DFT results

amorphous indium gallium oxide with an atomic In:Ga ratio of 1:2, O atom (neighbours Ga at 1.84 Å (which has 4 O), Ga at 2.08 Å (5 O), In at 2.11 Å (6 O)), non-defective cell, melt-quench realization 7, spectrum broadened by 1 eV, photon energies calibrated using the experimental ZnO peak by r2SCAN with a full core hole (remark: not checked against measurements; a learned potential made the glass) → O K-edge absorption cross section at the 1st of 3 peaks 1.22 Mb, maximum cross-section σ_max of O K-edge absorption peak 2 of 3 0.69 Mb, O K-edge XAS peak height (absolute cross section, 3rd of 3 peaks) 0.54 Mb
amorphous phase of In-Ga-Zn-O with 2:3:1 cation stoichiometry, O atom (neighbours Ga at 1.83 Å (which has 4 O), Ga at 1.86 Å (5 O), Zn at 2.24 Å (4 O)), non-defective cell, melt-quench realization 2, spectrum broadened by 1 eV, photon energies calibrated using the experimental ZnO peak by LAK with a full core hole on r2SCAN geometries (remark: not checked against measurements; a learned potential made the glass) → O K-edge absorption cross section at the 1st of 2 peaks 1.07 Mb, maximum cross-section σ_max of O K-edge absorption peak 2 of 2 0.98 Mb
amorphous indium gallium oxide with an atomic In:Ga ratio of 1:5, O atom (neighbours Ga at 1.88 Å (which has 4 O), Ga at 1.89 Å (5 O), Ga at 1.91 Å (5 O)), non-defective cell, melt-quench realization 5, spectrum broadened by 1 eV, photon energies calibrated using the experimental ZnO peak by r2SCAN with a full core hole (remark: not checked against measurements; a learned potential made the glass) → O K-edge XANES peak cross-section (only peak) 1.54 Mb
low-density a-InGaZnO4 (ρ = 4.75 g/cm³), O atom (neighbours Ga at 1.90 Å (which has 4 O), In at 2.13 Å (5 O), In at 2.23 Å (6 O), In at 2.43 Å (6 O)), defect-free, quenched sample 8, rearranged to a lower-energy structure, broadened by 1 eV, energy axis aligned to the experimental ZnO peak by LAK with a full core hole on r2SCAN geometries (remark: not checked against measurements; a learned potential made the glass) → O K-edge absorption cross section at the 1st of 3 peaks 1.09 Mb, maximum cross-section σ_max of O K-edge absorption peak 2 of 3 0.54 Mb, O K-edge XAS peak height (absolute cross section, 3rd of 3 peaks) 0.47 Mb
amorphous phase of In-Ga-Zn-O with 1:4:1 cation stoichiometry, O atom (neighbours Ga at 1.80 Å (which has 4 O), In at 2.07 Å (6 O), Zn at 2.09 Å (5 O)), non-defective cell, melt-quench realization 7, spectrum broadened by 1 eV, photon energies calibrated using the experimental ZnO peak by LAK with a full core hole on r2SCAN geometries (remark: not checked against measurements; a learned potential made the glass) → O K-edge absorption cross section at the 1st of 4 peaks 0.92 Mb, maximum cross-section σ_max of O K-edge absorption peak 2 of 4 0.88 Mb, O K-edge XAS peak height (absolute cross section, 3rd of 4 peaks) 0.56 Mb, photoabsorption cross-section σ at O K-edge peak 4 of 4 0.45 Mb
amorphous gallium zinc oxide with an atomic Ga:Zn ratio of 1:1, O atom (neighbours Ga at 1.91 Å (which has 4 O), Ga at 1.92 Å (4 O), Zn at 1.98 Å (4 O), Zn at 2.25 Å (4 O)), non-defective cell, melt-quench realization 2, spectrum broadened by 1 eV, photon energies calibrated using the experimental ZnO peak by LAK with a full core hole on r2SCAN geometries (remark: not checked against measurements; a learned potential made the glass) → O K-edge absorption cross section at the 1st of 2 peaks 1.34 Mb, maximum cross-section σ_max of O K-edge absorption peak 2 of 2 0.38 Mb
amorphous Ga-Zn oxide (Ga:Zn = 5:1), O atom (neighbours Ga at 1.82 Å (which has 4 O), Ga at 1.83 Å (4 O), Zn at 2.11 Å (5 O); 2.65 Å from the defect) at an O vacancy (charge +2; the missing O was bonded to 3 Ga; nearest metals Ga at 2.3 Å, Ga at 2.3 Å, Ga at 2.6 Å, Ga at 2.8 Å and Ga at 3.5 Å), 1 eV broadening, energy scale calibrated to ZnO's measured peak by r2SCAN with a full core hole (remark: not checked against measurements; a learned potential made the glass) → O K-edge absorption cross section at the 1st of 2 peaks 1.04 Mb, maximum cross-section σ_max of O K-edge absorption peak 2 of 2 0.57 Mb
amorphous gallium zinc oxide with an atomic Ga:Zn ratio of 1:2, O atom (neighbours Zn at 1.94 Å (which has 4 O), Ga at 1.95 Å (5 O), Zn at 2.00 Å (5 O), Zn at 2.06 Å (5 O)), non-defective cell, melt-quench realization 3, spectrum broadened by 1 eV, photon energies calibrated using the experimental ZnO peak by r2SCAN with a full core hole (remark: not checked against measurements; a learned potential made the glass) → O K-edge absorption cross section at the 1st of 2 peaks 1.23 Mb, maximum cross-section σ_max of O K-edge absorption peak 2 of 2 0.76 Mb
amorphous indium zinc oxide with an atomic In:Zn ratio of 1:5, O atom (neighbours Zn at 1.93 Å (which has 4 O), Zn at 2.00 Å (4 O), In at 2.10 Å (5 O), Zn at 2.16 Å (5 O); 2.53 Å from the defect) at an O vacancy (charge +2; the missing O was bonded to 3 In and 2 Zn; nearest metals In at 2.5 Å, In at 2.5 Å, Zn at 2.5 Å, In at 2.6 Å and Zn at 2.7 Å), spectrum broadened by 1 eV, photon energies calibrated using the experimental ZnO peak by LAK with a full core hole on r2SCAN geometries (remark: not checked against measurements; a learned potential made the glass) → O K-edge absorption cross section at the 1st of 2 peaks 1.01 Mb, maximum cross-section σ_max of O K-edge absorption peak 2 of 2 0.98 Mb
amorphous indium zinc oxide with an atomic In:Zn ratio of 1:2, O atom (neighbours Zn at 2.00 Å (which has 4 O), Zn at 2.03 Å (5 O), In at 2.13 Å (5 O), In at 2.19 Å (5 O)), non-defective cell, melt-quench realization 3, spectrum broadened by 1 eV, photon energies calibrated using the experimental ZnO peak by r2SCAN with half a core hole (remark: not checked against measurements; a learned potential made the glass) → O K-edge absorption cross section at the 1st of 3 peaks 1.17 Mb, maximum cross-section σ_max of O K-edge absorption peak 2 of 3 0.94 Mb, O K-edge XAS peak height (absolute cross section, 3rd of 3 peaks) 0.51 Mb
amorphous Ga-Zn oxide (Ga:Zn = 1:5), O atom (neighbours Zn at 1.87 Å (which has 3 O), Zn at 1.89 Å (4 O), Zn at 1.89 Å (4 O), Zn at 2.20 Å (5 O); 3.66 Å from the defect) at an O vacancy (charge +2; the missing O was bonded to 4 Zn; nearest metals Zn at 2.3 Å, Zn at 2.4 Å, Zn at 2.6 Å, Zn at 3.3 Å and Zn at 3.4 Å), 1 eV broadening, energy scale calibrated to ZnO's measured peak by r2SCAN with a full core hole (remark: not checked against measurements; a learned potential made the glass) → O K-edge absorption cross section at the 1st of 4 peaks 0.98 Mb, maximum cross-section σ_max of O K-edge absorption peak 2 of 4 0.81 Mb, O K-edge XAS peak height (absolute cross section, 3rd of 4 peaks) 0.62 Mb, photoabsorption cross-section σ at O K-edge peak 4 of 4 0.49 Mb
amorphous In-Zn oxide (In:Zn = 5:1), O atom (neighbours In at 2.10 Å (which has 5 O), In at 2.11 Å (5 O), In at 2.14 Å (5 O); 1.68 Å from the defect) at an O vacancy (charge +2; the missing O was bonded to 3 In and 1 Zn; nearest metals In at 2.2 Å, In at 2.3 Å, Zn at 2.7 Å, In at 2.7 Å and In at 3.4 Å), 1 eV broadening, energy scale calibrated to ZnO's measured peak by LAK with a full core hole on r2SCAN geometries (remark: not checked against measurements; a learned potential made the glass) → O K-edge absorption cross section at the 1st of 3 peaks 0.92 Mb, maximum cross-section σ_max of O K-edge absorption peak 2 of 3 0.76 Mb, O K-edge XAS peak height (absolute cross section, 3rd of 3 peaks) 0.41 Mb